Calculated properties

compound & symmetry & functional & permittivity at 633 nm (ε1) & permittivity at 633 nm (ε2) \\
\hline
Sr-Ca-Cu compound Sr2CaCu2 & P4/mbm, No. 127 & DFT (r2SCAN) & -8.1 & 7.5 \\
yttrium iridium silver carbide Y2IrAgC & P4/mmm, No. 123 & DFT (r2SCAN) & 2.6 & 12 \\